{"formula": "reaction Mo(CH2CHCH2)Cp(CO)2* → MoCp(CO)2* + CH2CHCH2* on Mo(110) precovered with 4.6 O per nm²", "case": "1.75 nm² surface supercell", "xc": "RPBE//rev-vdW-DF2", "remark": "any barrier to entering the layer is left out", "transition-state level on the energy profile, with the gas-phase reactant as zero [eV]": -1.34}
{"formula": "reaction Ru(CH3)Cp(CO)2* → Ru(cyclo[CCHCHCHCH])(CH3)(CO)2* + H* on Ru(0001) precovered with 7.5 CO per nm²", "case": "1.59 nm² surface supercell", "xc": "RPBE//rev-vdW-DF2", "transition-state level on the energy profile, with the gas-phase reactant as zero [eV]": 2.31, "transition-state destabilization relative to the clean surface, both energies referenced to the gas (positive = less stable) [eV]": 2.36}
{"formula": "O3(a) → O2(a) + O(a) on the Ir(111) surface with a preadsorbed oxygen density of 9.7 atoms/nm²", "case": "1.03 nm² surface supercell", "xc": "optB88-vdW//rev-vdW-DF2", "remark": "the same calculation in rev-vdW-DF2 missed its lab check on clean surfaces' barriers; the layer rearranges into a higher form than its reference, and a lower one may exist; the search may have missed a lower arrangement of the layer; the barrier may be too low, as DFT didn't follow the whole path; any barrier to entering the layer is left out", "transition-state level on the energy profile, with the gas-phase reactant as zero [eV]": -1.61}